According to PBEsol, Cu3Au-type NbIr3 (+3% uniaxial strain along [110], other dimensions held) has a D(E) averaged from about 0.2 eV below to about 0.2 eV above EF of 0.417 states/eV per atom, an average vF of 5.869 10⁵ m/s, an E_strain of 25.09 meV atom⁻¹ and an axial stress under uniaxial loading (tensile positive) of 17.46 GPa.
At the r2SCAN level, HfThCl8 (I-4m2) (+1.5% biaxial strain in the (110) plane) shows an a-axis lattice constant of 8.244 Å, a c of 7.563 Å, a volumetric mass density of 4.486 g/cm3, a mean distance to the closest neighbouring atom of 2.598 Å, a shortest Hf–neighbor distance in the first coordination shell of 2.505 Å and a maximum first-shell bond length around hafnium of 2.788 Å.
According to HSE06, Sr2ZnSe2F2 (P-4m2, #115) has a frequency of the lowest Γ-point optical mode (negative values denote imaginary frequencies) of 76.32 cm-1.
At the PET-OMAD-S (machine-learned potential) level, Mg3Pd2Cu (P4/mmm, #123) shows a bulk modulus B0 of 87 GPa.
At the PBEsol level, NaCa2PO (P4/mmm, #123) shows a hole effective mass (harmonic mean over directions) of 0.224 m_e, a Hill shear modulus of 50.73 GPa, a modulus of elasticity (Hill average) of 121.0 GPa, a C11 of 145.9 GPa and a C12 of 40.15 GPa.
According to HSE06, GeC (R-3m, #166) (-1.5% biaxial strain in the (0001) plane, other dimensions held) has a calculated E_gap of 1.03 eV.
At the N12 level, SbRhF6 (R-3, #148) shows an ε∞ (isotropic average) of 4.295 and a static refractive index n(0) averaged over directions of 2.072.
At the r2SCAN level, SrCa2In3Bi6 (C2/m, #12) shows an average volume per atom of 30.1 A^3/atom.
At the SevenNet-l3i5 (machine-learned potential) level, Ti2Pt2GeSi (P-4m2) shows a formation energy from the elements of -0.92 eV/atom.
According to r2SCAN, ordered Ga0.75Al0.25P0.25As0.75 (Pmm2, #25) (-1.5% biaxial strain in the (001) plane) has a static relative permittivity of 11.9.
According to HSE06, SrPdAgGe2 (F222) has a calculated E_gap of 0.00 eV.
According to r2SCAN+D3(BJ), 1T-PtSe2 (P-3m1, #164) has a D(E) averaged from about 0.4 eV below to about 0.4 eV above EF of 0.204 states/eV per atom and a highest zone-center phonon frequency of the computed cell of 228.5 cm-1.
According to PBEsol, beta-Al2TiO5 (+1% uniaxial strain along [001]) has a calculated E_gap of 3.06 eV.
At the LDA level, Zn3TeN4 (I-42m, #121) shows a frequency of the lowest Γ-point optical mode (negative values denote imaginary frequencies) of 138.9 cm-1.
According to SevenNet-0 (machine-learned potential), NbCo3Al2 (P4/mmm, #123) (at 10 GPa) has a frequency of the lowest Γ-point optical mode (negative values denote imaginary frequencies) of 92.66 cm-1.
According to r2SCAN, Ga4TiO8 (C2/m, #12) has a formation energy from the elements of -2.37 eV/atom.
According to PET-OMAD-S (machine-learned potential), MgSr2Sb2 (P-3m1) (remark: without LO-TO splitting) has a highest-frequency Γ mode without LO–TO splitting of 154 cm-1.
At the PET-OMat-S (machine-learned potential) level, SiGe4C (P3m1, #156) (at 4.5 GPa) shows an average volume per atom of 18.3 A^3/atom.
At the SevenNet-0 (machine-learned potential) level, NiGaAl (F-43m, #216) shows a Hill shear modulus of 29.51 GPa, a modulus of elasticity (Hill average) of 81.56 GPa, a C11 of 147.4 GPa, a C12 of 98.56 GPa, a C44 of 33.52 GPa and a ν (Hill average) of 0.382.
At the HSE06 level, LaZnCd (P63/mmc) shows a transverse elastic wave velocity in the polycrystal of 1.844 km s⁻¹ and a Debye characteristic temperature from elastic data of 208.6 K.
At the r2SCAN level, Ga2BNP2 (Cm, #8) shows an a-axis lattice constant of 11.24 Å, a cell length b of 3.408 Å, a c of 4.887 Å, a volumetric mass density of 4.419 g/cm3, a mean distance to the closest neighbouring atom of 1.864 Å and a cell angle beta (conventional cell) of 114.7 degrees.
According to r2SCAN, Ca2Al3 (Fdd2, #43) has an a-axis lattice constant of 10.18 Å, a cell length b of 15.76 Å, a c of 6.102 Å, a volumetric mass density of 2.187 g/cm3 and a mean distance to the closest neighbouring atom of 2.853 Å.
At the optB86b-vdW level, ordered Ti0.25Zr0.75S1.25Se0.75 (P3m1, #156) (remark: doubtful: it includes the strain energy of another functional's geometry) shows a formation energy from the elements of -1.51 eV/atom.
According to r2SCAN+SOC, Mn3Ru (Pm-3m, #221) (remark: doubtful) has a calculated E_gap of 0.00 eV.